{"formula": "BiSb3P4S4", "sg": "P1", "xc": "HSE06+D3", "mean nearest-neighbour (NN) distance of bismuth for a coordination number of 2 [angstrom]": 2.625}